Calculated properties

Crystal, Symmetry, Case, Functional, Remark, Result
Ge dangling bond (backed by three Si) with added OH near the interface of SiO2 on relaxed Si0.75Ge0.25(001), -, 0.6 Å into the Si0.75Ge0.25 from interface 2, DFT-HSE06, "one site in one model; the site was built around H, so may be tight; a lower structure may be missing; not checked against measurements", "energy of the passivation reaction with O2 and H2 molecules as atom reservoirs, Fermi level at the mid-gap of Si0.75Ge0.25, exothermic < 0 -3.06 eV; defect passivation reaction energy from H2O evolving 1/2 H2, exothermic negative, E_F at midgap of Si0.75Ge0.25 -0.44 eV"
wurtzite zinc(II) oxide, "P63mc, hexagonal", "Na_i, charge +1", DFT-r2SCAN, -, d_Na–O (3 nearest O) 2.15 Å; harmonic sodium–oxygen stretch constant for the 3 closest oxygen atoms 4.1 eV/Å²; 4th to 6th shortest Na–O interatomic distance 2.33 Å; Na–O stretching force constant for the 4th to 6th nearest O atoms 1.2 eV/Å²; d_Na–Zn (3 nearest Zn) 2.35 Å; harmonic sodium–zinc stretch constant for the 3 closest zinc atoms 4.9 eV/Å²
"chlorinated rutile TiO2(110), with 2.6 terminal Cl and 2.6 bridging Cl per nm²", -, "Br atom (bonded to Ti of the surface; accepting an H bond from O) of reacted HBr (split into Br (on Ti) and H (on O)), coverage 0.87 per nm²", PBEsol ΔSCF on r2SCAN+rVV10 geometries, not checked against measurements; other products may be lower, Br 3d5/2 binding energy minus that of Br bonded to H in gaseous HBr -2.97 eV
silicon substituting for aluminum near the interface of amorphous Al2O3 on amorphous InGaZnO4, -, "0.9 Å into the amorphous Al2O3 from interface 1, at a site bonded to 4 O", TASK, one site in one model; shallow levels aren't counted, thermodynamically stable charge state for all Fermi levels in the gap of amorphous InGaZnO4 1 e
LiF (100) surface, -, "ligand transfer F* + SiI4 → I* + SiFI3, which hands I to a top Li atom (originally bonded to 5 F), 1.18 nm² cell", rev-vdW-DF2//r2SCAN+rVV10, r2SCAN+rVV10 missed its lab check on barriers, "barrier height measured from the adsorbed state 1.02 eV; transition state energy with respect to the separated reactants 0.63 eV; activation energy of the reverse reaction, measured from the adsorbed products 0.18 eV"
bare W(110), -, "C atom (in C4H10O2P; bonded to 2 H, C and P) of reacted BuPO3H2 (split into C4H10O2P (on W) and OH (on W)), coverage 0.67 per nm²", RPBE ΔSCF on r2SCAN+rVV10 geometries, not checked against measurements; other products may be lower, "core-level C 1s binding-energy shift (relative to C bonded to 2 H, C and P in gaseous BuPO3H2, after adding the adsorbate-free surface's work function) -1.26 eV"
baddeleyite-type hafnium dioxide, -, "H_i-Mg_Hf complex, net spin 0 μB at charge +1 and 1 μB at charge 0", HISS, one charge is never the lowest (negative U); from an extrapolated curve; such values missed their lab check, "reorganisation energy λ for q = +1, starting at the q = 0 equilibrium geometry 3.53 eV; reorganisation energy λ for q = 0, starting at the q = +1 equilibrium geometry 4.76 eV"
zinc-blende GaAs, F-43m, "Sn on Ga's site next to a vacancy of Ga, net spin 2 μB at charge 0 and 1 μB at charge -1", DFT-HSE06, "the carrier changes its orbital on the way; from an extrapolated curve; such barriers missed their lab check, and real ones can be far lower", "classical electron capture barrier at charge 0 from the configuration coordinate diagram 1.27 eV; classical hole trapping barrier from configuration-coordinate potential energy curves, defect charge -1 before capture 0.10 eV"
amorphous In-Ga mixed oxide with a molar In-to-Ga ratio of 3:1, -, "Ga atom (with a share of the trapped electrons; neighbours O at 1.86, 1.91 and 2.00 Å; nearest metal In at 2.85 Å; 3.43 Å from the defect) at an O vacancy holding one H (charge -1; as H on metal; the missing O was bonded to 2 In and 2 Ga; nearest metals Ga at 1.8 Å, In at 2.3 Å, In at 2.6 Å, Ga at 3.4 Å and Ga at 3.5 Å)", DFT-r2SCAN, "a learned potential made the glass; the structure isn't a minimum in HSE06; it may ionize in a larger cell; metals trap two of the electrons, and in HSE06 such forms are almost never as stable as charge +1; includes a lasting rearrangement of the glass", change in s-orbital occupation in the atomic sphere relative to the same atom in the defect-free structure 0.18
gaseous GaO2, -, name: gallium dioxide, binary-encounter-Bethe (BEB) theory on G0W0 levels//ωB97X-D3(BJ), not checked against measurements, electron-impact total ionization cross section (TICS) at 12 eV 0.183 Å²; electron-impact total ionization cross section (TICS) at 15 eV 0.815 Å²; electron-impact total ionization cross section (TICS) at 20 eV 2.07 Å²; electron-impact total ionization cross section (TICS) at 30 eV 3.79 Å²; electron-impact total ionization cross section (TICS) at 50 eV 5.54 Å²; electron-impact total ionization cross section (TICS) at 70 eV 6.14 Å²
baddeleyite (zirconium oxide), -, "O_i-Nb_Zr complex, charge 0, spin 1/2, about C1 symmetry, nucleus: O with 1 O at 2.03 Å and 3 Zr at 2.10 to 2.21 Å, 2.03 Å from the atom with the most spin", r2SCAN on HSE06 geometries, this charge is never the stable one, ¹⁷O quadrupole coupling constant -4.23 MHz; atomic spin population (Voronoi partitioning) 0.397 electrons
TaSi2 (tantalum disilicide), "P6222, hexagonal", "vacancy-mediated Pd diffusion, on Si's site, paired with a vacancy of Si", optB86b-vdW on r2SCAN geometries, not checked against measurements, "E_b(solute–vacancy), with E_b > 0 for attraction -0.07 eV"
cubic boron monoarsenide, -, "H_i, charge +1, Cs symmetry", RPBE at r2SCAN's lattice, -, "bond length r(H–B) at the defect centre (64-site cell, one-point Brillouin-zone sampling) 1.248 Å"
beta-trisilicon tetranitride, -, "Ag_i, charge 0, spin 1/2, about C3h symmetry, nucleus: N with 3 Si at 1.74 to 1.75 Å, 2.86 Å from the atom with the most spin, mean of 6 alike", DD-PBE0 on HSE06 geometries, -, ¹⁴N isotropic hyperfine coupling constant 8.32 MHz; dipolar hyperfine coupling T of ¹⁴N (A∥ = A_iso + 2T) 1.23 MHz; C_Q(¹⁴N) -2.32 MHz; atomic spin population (Voronoi partitioning) 0.034 electrons
4H-carborundum, "P63mc, hexagonal", "Mg_Si-Cl_C complex, 4H polytype, charge -1, on the C site with 4 Si at 1.88 to 1.90 Å and the Si site with 4 C at 1.88 to 1.89 Å, atom: Si with 3 C at 1.85 Å and 3 Si at 2.46 to 2.48 Å, 2.6 Å from the defect", DFT-r2SCAN, -, Si Bader charge q (ground state) 1.89 e; Bader charge difference Δq of Si (defective minus pristine crystal) -0.85 e
Ge vacancy near the SiO2/Ge(001) interface, -, "0.8 Å into the Ge from interface 1, at a site bonded to 2 Ge + 2 O", TASK, one site in one model; a metastable level in HSE06; the defect moves or rebonds away from this site; a nearby site is lower; a lower state of another sort isn't counted; includes a wider rearrangement of the stack; not converged with the cell's size; the same calculation in HSE06 missed its lab check, "ε(-2/-3) − E_VBM, Ge 0.26 eV"
Al(N(CH3)2)3 adsorbed on Al-terminated θ-CuAl2(001) precovered with 8.2 Cl per nm², -, 1.83 nm² cell, optB88-vdW//rev-vdW-DF2, "a rough estimate, and no saddle; the path's top lies elsewhere", "E_barrier for adlayer penetration, from the gas phase 0.95 eV"
rutile stannic oxide, "P42/mnm, tetragonal", "Sc_Sn, charge 0, spin 1/2, about Cs symmetry", PBEsol on HSE06 geometries, -, combined contribution of all oxygen atoms to the net spin magnetisation 1.04 electrons; combined contribution of all scandium atoms to the net spin magnetisation -0.01 electrons; combined contribution of all tin atoms to the net spin magnetisation -0.03 electrons
GeSe2 in the amorphous state, -, "reaction Se-Se + HCl → Se-Cl + H-Se of one molecule with one Se-Se bond, at one 2.44 Å bond picked as typical, with the attacked Se bonded to 1 Ge and 1 Se, and the leaving Se to 1 Ge and 1 Se at an angle of 93° to the bond", r2SCAN+rVV10, this method missed its lab check on reaction energies; a learned potential made the glass, "ΔE_rxn (vs. free molecule + empty glass, negative = favourable) 0.65 eV"
amorphous In-Ga mixed oxide with a molar In-to-Ga ratio of 1:5, -, "O atom (neighbours Ga at 1.89 Å (which has 4 O), Ga at 1.95 Å (5 O), In at 2.31 Å (6 O), In at 2.57 Å (6 O)), defect-free, quenched sample 7, 1 eV broadening, energy scale calibrated to ZnO's measured peak", LAK with a full core hole on r2SCAN geometries, such values missed their lab check; a learned potential made the glass, "X-ray absorption onset E_onset at the O K edge (0.25 Mb criterion) 532.31 eV; O K-edge XAS intensity-weighted average energy (IWAE, 528–548 eV) 538.56 eV; energy position of peak 1 of 2 in the O K-edge X-ray absorption near-edge structure 533.6 eV; O K-edge XAS peak position (peak 2 of 2) 539.9 eV"
gaseous Co(CO)(NO)(PMe3), -, name: carbonyl(nitrosyl)(trimethylphosphine)cobalt, r2SCAN-D4//ωB97X-D3(BJ), not checked against measurements, vertical IE 6.90 eV; adiabatic ionization energy (AIE) 6.75 eV; E(neutral) − E(anion) with both at the neutral equilibrium geometry 0.74 eV; EA_ad 1.14 eV; vertical photodetachment energy of the anion 1.52 eV
Ni3Al (trinickel aluminide), "Pm-3m, cubic", "L12 structure, in shear on (111) along [11-2], other stresses relaxed", DFT-r2SCAN, -, true shear stress at a shear strain of 1.4% 0.89 GPa; true shear stress at a shear strain of 3.5% 2.11 GPa; true shear stress at a shear strain of 7% 3.99 GPa; true shear stress at a shear strain of 10.5% 5.12 GPa; true shear stress at a shear strain of 12.2% 5.42 GPa
monoclinic (P21/c) ZrO2 with Sr on 6.25% of the cation sites and Ta on 12.5% of the cation sites, -, "stress-free, one quasi-random Zr26Ta4Sr2O64 cell", r2SCAN+rVV10, -, average Bader charge per Ta atom 3.02 e; average Bader charge per Zr atom 2.68 e; average Bader charge per Sr atom 1.59 e; average Bader charge per O atom -1.33 e
Al3 Zr4, "P6/mmm, hexagonal", "Va_Zr-O_i complex, vacancy on the 2d Zr site", DFT-r2SCAN, "not checked against measurements; a lower pair with a displaced host atom isn't counted; only metastable, as the same atoms are lower as a pair", ΔE_f relative to the most stable O site (Zr-rich limit set by E_f = 0 for a native defect) 3.90 eV; ΔE_f relative to the most stable O site (Al-rich limit set by E_f = 0 for a native defect) 2.56 eV; relative formation energy of O (most stable site = 0) at chemical potentials midway between the two limits 3.23 eV
"amorphous Si2N2O terminated with 1.7 NH2, 3.4 OH and 3.4 NH groups per nm²", -, "etch step (*N)(*O)2Si(OH) + H2O(g) + H2O(g) → (*O)2Si(OH)2 + *NH + H2O(g) (H2O breaking the Si-N back bond, with a second H2O as the proton's relay), at the Si that starts bonded to O at 1.62, O at 1.63, O at 1.63 and N at 1.71 Å, whose 1.71 Å bond breaks, 1.18 nm² cell", transition-state theory on r2SCAN+rVV10, "this method missed its lab check on barriers; a higher saddle may lie on the way; a lower path may exist; its edge-sharing tetrahedra may be unusually reactive; one patch of a glass that a learned potential made; one site of one small amorphous model; the surface is metastable, as it has a lower form", log₁₀[k(25 °C)/s⁻¹] for reaction from the adsorbed complex -18.7; log₁₀[k(250 °C)/s⁻¹] for reaction from the adsorbed complex -5.9; log₁₀[k(600 °C)/s⁻¹] for reaction from the adsorbed complex 0.8
bare ZrN(100) surface, -, "etch step *Zr + *NH2 + HF(g) → *Zr-F + NH3(g) (HF turning NH2 into NH3; once the site has reacted with 2 HF), 1.36 nm² cell", rev-vdW-DF2//r2SCAN+rVV10, not checked against measurements; other bonds change too, "energy of reaction at the most favorable site found, from isolated reactants to desorbed products -0.60 eV"
the gas-phase ligand exchange SnH3(CH3) + SiH4 → SnH4 + SiH3CH3, -, -, CCSD(T)//ωB97X-D3(BJ), not checked against measurements, enthalpy change of the reaction at 298 K -12.4 kJ/mol
"C substituting for O, with extra H, close to the interface of amorphous Al2O3 with bixbyite-type In2O3(001)", -, 2.5 Å into the bixbyite In2O3 from interface 1, DFT-HSE06, one site in one model; one charge is only metastable; includes a wider rearrangement of the stack; this method missed its lab check, +1/0 ionization level above the VBM of bixbyite In2O3 2.93 eV
HfZrO4, Pc, "W on Hf's site next to interstitial O, polar orthorhombic phase, Hf and Zr in alternate (001) planes, charge -2, spin 1, about C1 symmetry, nucleus: Hf with 8 O at 2.07 to 2.35 Å, 3.5 Å from the atom with the most spin", DFT-HSE06, -, atomic spin population (Voronoi partitioning) 0.009 electrons; PAW-sphere s spin population of the atom 0.001 electrons; PAW-sphere p spin population of the atom 0.001 electrons; N_d↑ − N_d↓ in the atom's PAW sphere 0.007 electrons
*AlH(CH3)2 + *RuF5 → *AlH(CH3)2F + *RuF4 on the mixed Al/Ru-terminated RuAl(110) surface, -, -, r2SCAN+rVV10//rev-vdW-DF2, "the same calculation in rev-vdW-DF2 missed its lab check; close to its periodic image, so may depend on the cell's size; only an estimate, as no saddle converged; the slab's lower magnetic state isn't used", activation energy E_a (reference: reactants adsorbed separately) 0.85 eV
"InGaZnO4 (amorphous, surface OH: 6.9 nm⁻²)", -, "band of the bend of OH bonded to two Zn (mixed with the twist of SiH2 bonded to two O; one mode per cell) at the reacting site after the step O-H* + O-SiH2(NHtBu)* → (O)2SiH2* + tBuNH2 (earlier: SiH2(NHtBu)2 binds at O-H and loses NHtBu as tBuNH2), 1.2 nm² cell", DFT-PBEsol, "such values missed their lab check in r2SCAN+rVV10; one small patch, and a learned potential made the glass; the product may have lower forms", harm. freq. 750 1/cm
TeO2 in the amorphous state, -, "reaction Te-O + H2O → Te-OH + H-O of one molecule with one Te-O bond, at one 2.13 Å bond picked as typical, with the attacked Te bonded to 4 O, and the leaving O to 2 Te at an angle of 132° to the bond", PBE0-D3(BJ) on r2SCAN+rVV10 geometries, "barely checked against measurements; a learned potential made the glass; other bonds change too; probably about 0.2 eV too low, to judge by coupled cluster on molecules", activation barrier ΔE‡ referenced to the molecule's most stable precursor state at the bond 1.36 eV